DFT results

* wurtzite ZnO in P63mc, interstitial H: DD-RSH-CAM (remark: this method missed its lab check) highest stable defect charge state 1 e, lowest value of q among the stable charge states 0.00 e